Ru thermal ALD on Ru(10-15) with Ru(Me-amd)2(CO)2 as the precursor and N2H4 as the co-reactant (doses: 10 Pa for 2 s then 100 Pa for 10 s, with 5 s purges, Me-amd: N,N'-dimethylacetamidinate) was studied in a mean-field microkinetic model on optB88-vdW//rev-vdW-DF2 (worse than guessing on published processes) (remark: this model missed its lab check; every site acts as a step edge in the model; the precursor already loosens a ligand as it lands; the model has no sink for the precursor's carbon, so any that stays limits growth; the window has gaps; near this end, growth that counts as self-limited may still rise with the dose), where its lowest temperature of the ALD window (scanned from 50 to 400 °C) equals 75 °C.

A Fe interstitial in monoclinic hafnium oxide in P21/c, monoclinic (charge +1, spin 3/2, about Ci symmetry, nucleus: O with 1 Fe at 2.04 Å and 3 Hf at 2.12 to 2.16 Å, 2.04 Å from the atom with the most spin, mean of 2 alike) was studied in DD-PBE0 on HSE06 geometries, where its isotropic ¹⁷O hyperfine coupling a equals -11.8 MHz, its axial ¹⁷O hyperfine coupling b (A∥ = a + 2b) equals -1.94 MHz, its quadrupole coupling eQVzz/h of ¹⁷O equals 1.66 MHz and its net spin on the atom (in its Voronoi cell) equals 0.041 electrons.

Si–H cleavage of Si(OH)2F-H by F⁻ (in water) (1 M etchant, 3 more waters treated explicitly, associative channel) was studied in r2SCAN-D4/SMD//B3LYP-D4 (remark: this method missed its lab check), where its Gibbs energy of the product complex relative to the separated reactants (25 °C) equals -93.9 kJ/mol.

Within r2SCAN+rVV10 on rev-vdW-DF2 geometries, an ordered monolayer of the phosphonic acid C12H27O3P (R-PO(OH)2 → RPO3H* + ½ H2, R = dodecyl) on bare Mo(110) surface (packing density 4.77 molecules/nm², 1 per supercell) (remark: not checked against measurements) is found to have a reaction energy per molecule (from the uncoated surface and the gas, negative if favourable) of -4.05 eV and a work function of the uncoated surface of 4.76 eV.

A C atom (in C2H5; bonded to 2 H and C, and to Rh of the surface) of the adsorbed product of the step ZnEt2 → ZnEt* + Et* on bare Rh(111) (coverage 1.01 per nm²) was studied in RPBE ΔSCF on r2SCAN+rVV10 geometries (remark: its lab check passed, but had no case like this; the product may have lower forms), where its core-level C 1s binding energy (from the Fermi level, calibrated to one measured line) equals 283.01 eV.

Within scalar-relativistic LDA, an isolated neutral F–Ti atom pair (lowest electronic state found, relative to the separated-atom limit) (remark: not checked against measurements) is found to have an interaction energy (1.5 Å apart) of -6.198 eV.

an O vacancy with added S near the interface of amorphous Al2O3 on amorphous InGaZnO4 (0.7 Å into the amorphous InGaZnO4 from interface 2) was studied in HISS (remark: one site in one model; shallow levels aren't counted; includes a wider rearrangement of the stack), where its stable charge with the Fermi level at the VBM of amorphous InGaZnO4 equals 4 e and its stable charge with the Fermi level at the CBM of amorphous InGaZnO4 equals 0.00 e.

Within scalar-relativistic MP2, an isolated neutral F–Pb atom pair (head-on impact, CM-frame energies, lowest electronic state obtained) (remark: not checked against measurements; lacks spin-orbit coupling, which matters here) is found to have a distance of closest approach (at 1 eV) of 1.543 Å, a distance of closest approach (at 3 eV) of 1.494 Å, a distance of closest approach (at 10 eV) of 1.379 Å, a distance of closest approach (at 30 eV) of 1.213 Å and a distance of closest approach (at 100 eV) of 0.977 Å.

W on In's site with added H near the interface of amorphous Al2O3 on bixbyite In2O3(001) (3.7 Å into the bixbyite In2O3 from interface 1) was studied in HISS (remark: one site in one model; shallow levels aren't counted; the passivant doesn't stay bonded at the defect), where its stable charge with the Fermi level at the VBM of bixbyite In2O3 equals 4 e and its stable charge with the Fermi level at the CBM of bixbyite In2O3 equals 2 e.

the aqueous cleavage of the Si-O bond of Si(OH)2(O⁻)-OSiH3 (a cluster model of SiO2 in an alkali) by acid hydrolysis with H3O⁺ (1 M etchant, 3 more waters treated explicitly, associative channel) was studied in r2SCAN-D4/SMD//B3LYP-D4 (remark: this method missed its lab check; the change with temperature is unreliable), where its log10 of the Eyring rate per bond in s⁻¹ (80 °C, 1 mol/L of etchant) equals 2.7 and its log10 of the Eyring rate per bond in s⁻¹ (160 °C, 1 mol/L of etchant) equals 4.2.

Within harmonic transition-state theory on rev-vdW-DF2, the reaction SiCl3F* → SiCl2F* + Cl* on Si-terminated C49-TiSi2(021) (axes a < c < b) (remark: this method missed its lab check on barriers; the saddle is mainly another motion than the bond's breaking) is found to have a log10 of the forward rate constant in s⁻¹ (200 °C) of 6.7, a log10 of the forward rate constant in s⁻¹ (300 °C) of 7.6, a log10 of the forward rate constant in s⁻¹ (400 °C) of 8.3, a log10 of the backward rate constant in s⁻¹ (300 °C, per site at unit coverages) of -2.0 and a log10 of the reaction probability per collision from the gas (300 °C) of -5.8.

Within PBE0-D3(BJ), the gas-phase reaction SeHF → Se + HF (remark: not checked against measurements) is found to have a reaction enthalpy at 298 K of 75.5 kJ/mol and a reaction entropy at 298 K and 1 bar of 98 J/(mol K).

β1-NiZn in P4/mmm was studied in r2SCAN (VASP) (remark: not checked against measurements), where its product ρλ of resistivity and mean free path (constant mean free path, along a) equals 13.7 ×10⁻¹⁶ Ω m², its product ρλ of resistivity and mean free path (constant mean free path, along c) equals 6.30 ×10⁻¹⁶ Ω m² and its product ρλ of resistivity and mean free path (constant mean free path, averaged over directions) equals 9.85 ×10⁻¹⁶ Ω m².

Within scalar-relativistic Hartree-Fock, an isolated neutral Mg–Ni atom pair (head-on impact, CM-frame energies, lowest electronic state obtained) (remark: not checked against measurements) is found to have a distance of closest approach (at 3 eV) of 1.939 Å, a distance of closest approach (at 10 eV) of 1.467 Å, a distance of closest approach (at 30 eV) of 1.140 Å, a distance of closest approach (at 100 eV) of 0.876 Å, a distance of closest approach (at 300 eV) of 0.650 Å and a distance of closest approach (at 1000 eV) of 0.4348 Å.

wurtzite-structure AlN with 8.33% of its cation sites occupied by Y ((0001) film, +3% biaxial strain, one Al44Y4N48 SQS, single-domain) was studied in r²SCAN (remark: not checked against measurements), where its elastic constant C11 equals 312 GPa, its elastic constant C12 equals 102 GPa, its elastic constant C13 equals 106 GPa, its elastic constant C33 equals 260 GPa and its elastic constant C44 equals 122 GPa.

The etch step *Al + *OH + HF(g) → *Al-F + H2O(g) (HF turning OH into H2O) on AlN(0001) with 75% of the surface Al atoms terminated by OH and 25% by H2O (periodic surface cell, 1.00 nm² in area) was studied in transition-state theory on RPBE//r2SCAN+rVV10 (remark: not checked against measurements; the polar slab has an unscreened field; the surface is metastable, as it has a lower form), where its log10 of the rate of crossing the barrier in s⁻¹ (from the gas at 1 Torr, per free site, 250 °C) equals -1.4 and its log10 of the rate of crossing the barrier in s⁻¹ (from the gas at 1 Torr, per free site, 600 °C) equals -0.3.

Within LAK + Landauer transport, an N-terminated rock-salt TiN(111) barrier layer of 3 atomic planes between fcc Ir(111) leads (layers named in order from the bottom, domain matching 16:13:16 in surface cells, strain within 0.5%, close-packed rows offset in azimuth by 14° then 14° relative to the preceding layer, two leads crystallographically aligned) (remark: the same calculation in r2SCAN missed its lab check on sharp joins of pure metals; an idealized interface) is found to have a specific resistance of 3.28 fΩ m², a mean electron reflection probability of 85.8 % and a Landauer conductance per area of 0.2618 ×10¹⁵ S/m².

The reaction Si-H + H2 → Si-H + H2 of one molecule with one Si-H bond in hydrogenated amorphous silicon carbonitride (a-SiCN:H, 39 at.% H, Si36N22C28H54 cell) (r(Si–H) = 1.48 Å, one bond selected for low ETS, attacked Si CN = 1 (H) + 3 (C), leaving H CN = 1 (Si)) was studied in r2SCAN+rVV10 (remark: this method missed its lab check on reaction energies; the glass is a bond-switching model; an exchange, so it measures only a rearrangement of the glass), where its reaction energy (from the free gas and the empty glass, with the by-product removed to the gas, negative if favourable) equals 0.00 eV.

Within r2SCAN+rVV10, a free-standing (011) film of 12 cation layers cut from non-polar orthorhombic (Pbcn) Hf0.5Zr0.5O2 (indexed on a 4.9 × 5.7 × 5.2 Å cell, Hf and Zr in alternate planes, bare) (remark: not checked against measurements) is found to have a mean cation Bader charge in cation layer 1 (counted from the face with the higher vacuum level) of 2.57 e, a mean cation Bader charge in cation layer 2 (counted from the face with the higher vacuum level) of 2.65 e, a mean cation Bader charge in cation layer 3 (counted from the face with the higher vacuum level) of 2.68 e, a mean cation Bader charge in cation layer 4 (counted from the face with the higher vacuum level) of 2.68 e, a mean cation Bader charge in cation layer 5 (counted from the face with the higher vacuum level) of 2.68 e and a mean cation Bader charge in cation layer 6 (counted from the face with the higher vacuum level) of 2.68 e.

Within rev-vdW-DF2 with spin-orbit coupling, the ML HfS2/ML Ga2S3 vdW heterostructure (Ga2S3 in the polar α-In2Se3 phase) (1×1 overlayer on a 1×1 polar layer strained to match it, going from the state polarized away from HfS2 to the state polarized toward it) (remark: not checked against measurements) is found to have a change in the valence band offset (HfS2's edge minus the polar layer's) of -1.337 eV and a change in the mean electrostatic potential at HfS2's atoms relative to the polar layer's of 1.337 V.

A W interstitial in zinc-blende gallium phosphide in F-43m, cubic (optimal growth conditions for doping, W at 0 eV on a chemical-potential scale where the pure element is 0) was studied in r2SCAN with HSE06 band edges (remark: a lower state may be missing; an unsure finite-size correction; not checked against measurements), where its formation energy with Fermi level at valence band top (charge +4) equals 3.96 eV and its formation energy with Fermi level at valence band top (charge +3) equals 3.75 eV.

Within B2GP-PLYP-D3(BJ)//ωB97X-D3(BJ), the gas-phase dissociative ionization e⁻ + AlMe2Br → AlMe2⁺ + Br + 2 e⁻ (remark: not checked against measurements) is found to have a thermochemical threshold energy at 0 K of 10.64 eV.

an isolated pair of neutral Nb and Te atoms (lowest electronic state found, spin-unrestricted) was studied in scalar-relativistic LDA (remark: unlike r2SCAN's), where its net number of unpaired spins (1.4 Å apart) equals 1.

amorphous indium gallium zinc oxide (In:Ga:Zn = 2:1:1 in atomic ratio) with interstitial fluorine (electron chemical potential at the CBM, ½F2 as the reservoir) was studied in DD-PBE0 (remark: a learned potential made the glass; not checked against measurements), where its standard deviation over sites of the formation energy (charge -1) equals 0.19 eV.

the aqueous-phase deprotonation reaction [NbO(OH)(H2O)4]²⁺ → [NbO(OH)2(H2O)3]⁺ + H⁺ was studied in ωB97M-V/C-PCM//B3LYP-D4 with no outer waters and a literature proton hydration energy (remark: the same calculation in ωB97M-V/SMD missed its lab check), where its pKa at 25 °C equals -17.0.

gaseous GeMe3(CF3) (name: trimethyl(trifluoromethyl)germane) was studied in r2SCAN-D4//ωB97X-D3(BJ) (remark: not checked against measurements), where its vertical ionization energy equals 10.19 eV and its adiabatic ionization energy equals 9.16 eV.

Within r2SCAN+rVV10, polar orthorhombic (Pca21) Hf0.5Zr0.5O2 with Al on 6.25% of the cation sites and compensating vacancies on 1.56% of the O sites (clamped to the polar phase's (111) plane at +2% biaxial strain, in its own lowest orientation, one quasi-random Hf15Zr15Al2O63 cell) is found to have an effective coordination number of O of 3.2 and a mean bond length of O of 2.117 Å.

Within r2SCAN with HSE06 band edges, a Mg-for-Sr substitution in cubic strontium titanate (μi = μi(pure element) for every species) (remark: not checked against measurements) is found to have a formation energy with Fermi level in mid gap of 2.51 eV and a most stable charge with Fermi level in mid gap of 0.00 e.

Within r2SCAN+rVV10, a tetragonal P4mm PbTiO3(001) slab between two TiN(001) contacts held at the same potential (16 cation planes thick, ending in TiO2 below and PbO above, rock-salt TiN strained to fit the film, abrupt single-domain model, at the bottom electrode) (remark: this method missed its lab check; the electrode is strained by up to 8.1%; sensitive to the k-mesh; carriers spilled into the film in r2SCAN+rVV10, so barriers and fields reflect a pinned band edge, not the interface; includes any change in the interface's bonding) is found to have a change in the electron barrier on polarization switching (pointing away from the electrode minus toward it) of 0.26 eV, a change in the electron barrier on polarization switching (pointing away from the electrode minus toward it, scaled to a thick film) of 0.28 eV and an effective screening length of 0.013 Å.

A C atom (in C4H12NSi; bonded to 3 H and Si; one of 2 alike) of reacted SiMe2(NMe2)2 (split into C4H12NSi (on Al and O) and C2H6N (on Al)) on clean α-Al2O3(0001) surface (coverage 0.73 × 10¹⁴ cm⁻²) was studied in PBEsol ΔSCF on r2SCAN+rVV10 geometries (remark: its lab check passed, but had no case like this; other products may be lower), where its core-level C 1s binding energy (from the vacuum level of the adsorbate-free surface, calibrated to one measured line) equals 289.08 eV.

adsorbed CO on a hydroxylated wurtzite ZnO(10-10) slab with 3.0 terminal OH, 3.0 bridging OH and 3.0 H2O per square nanometre (molecular adsorption, coverage 0.75 nm⁻²) was studied in r2SCAN+rVV10 (remark: at best metastable, as a reacted form is lower in r2SCAN+rVV10), where its deformation energy of the surface equals 0.01 eV, its deformation energy of the adsorbate equals 0.00 eV, its interaction energy of the deformed adsorbate and surface equals -0.24 eV, its nonlocal dispersion term of the adsorption energy equals -0.12 eV, its zero-point energy change on adsorption equals 0.02 eV and its highest harmonic wavenumber of the adsorbate equals 2191 cm-1.

the gas-phase reaction AlMeCl2(CO) → AlMeCl2 + CO was studied in a collision-limit estimate on ωB97M-V//PBE0-D3(BJ) (remark: not checked against measurements; at the collision or kT/h limit), where its log10 of an upper bound on the high-pressure rate constant in s⁻¹ (200 °C) equals 13.0 and its log10 of an upper bound on the high-pressure rate constant in s⁻¹ (300 °C) equals 13.1.